diffusion Monte Carlo on cohesion (with LDA's fixed nodes, against r2SCAN) run on YSc3O6 (P21/m, no. 11) finished: correction by diffusion Monte Carlo to the cohesive energy = -0.03 eV per atom
diffusion Monte Carlo on cohesion (with LDA's fixed nodes, against r2SCAN) run on CaMg(BO3)F (Pnma) finished: correction by diffusion Monte Carlo to the cohesive energy = -0.12 eV per atom
diffusion Monte Carlo on cohesion (with LDA's fixed nodes, against r2SCAN) run on wurtzite MgSe (P63mc) finished: correction by diffusion Monte Carlo to the cohesive energy = -0.03 eV per atom
diffusion Monte Carlo on cohesion (with LDA's fixed nodes, against r2SCAN) run on Ba2Sb2O5 (Pnma, no. 62) finished: correction by diffusion Monte Carlo to the cohesive energy = -0.08 eV per atom
diffusion Monte Carlo on cohesion (with LDA's fixed nodes, against r2SCAN+rVV10) run on MgB2C2 (Pnnm, no. 58) finished: correction by diffusion Monte Carlo to the cohesive energy = -0.21 eV per atom
diffusion Monte Carlo on cohesion (with LDA's fixed nodes, against r2SCAN) run on B2N2Se (P1) finished: correction by diffusion Monte Carlo to the cohesive energy = -0.04 eV per atom
diffusion Monte Carlo on cohesion (with LDA's fixed nodes, against r2SCAN+rVV10) run on Ca2SBr2 (Pnma, no. 62) finished: correction by diffusion Monte Carlo to the cohesive energy = -0.20 eV per atom
diffusion Monte Carlo on cohesion (with LDA's fixed nodes, against r2SCAN) run on Ba4SrO5 (I4/m) finished: correction by diffusion Monte Carlo to the cohesive energy = -0.04 eV per atom
diffusion Monte Carlo on cohesion (with LDA's fixed nodes, against r2SCAN) run on Be13C5N2 (I-4m2, no. 119) finished: correction by diffusion Monte Carlo to the cohesive energy = -0.30 eV per atom
diffusion Monte Carlo on cohesion (with LDA's fixed nodes, against r2SCAN) run on wurtzite aluminum nitride finished: correction by diffusion Monte Carlo to the cohesive energy = 0.01 eV per atom
diffusion Monte Carlo on cohesion (with LDA's fixed nodes, against r2SCAN) run on zincblende silicon carbide finished: correction by diffusion Monte Carlo to the cohesive energy = 0.03 eV per atom
diffusion Monte Carlo on cohesion (with LDA's fixed nodes, against r2SCAN+rVV10) run on SbO(PO4) (C2/c, no. 15) finished: correction by diffusion Monte Carlo to the cohesive energy = -0.11 eV per atom
diffusion Monte Carlo on cohesion (with LDA's fixed nodes, against r2SCAN) run on scandium(III) selenide (Sc2Se3) (R-3c, no. 167) finished: correction by diffusion Monte Carlo to the cohesive energy = -0.05 eV per atom
diffusion Monte Carlo on cohesion (with LDA's fixed nodes, against r2SCAN+rVV10) run on Na2TeI6 (Fddd, no. 70) finished: correction by diffusion Monte Carlo to the cohesive energy = -0.12 eV per atom
diffusion Monte Carlo on cohesion (with LDA's fixed nodes, against r2SCAN) run on lithium fluoride (LiF) (P63/mmc, no. 194) finished: correction by diffusion Monte Carlo to the cohesive energy = 0.09 eV per atom
diffusion Monte Carlo on cohesion (with LDA's fixed nodes, against r2SCAN) run on chlorine pentafluoride (ClF5) (Cmc21, no. 36) finished: correction by diffusion Monte Carlo to the cohesive energy = -0.30 eV per atom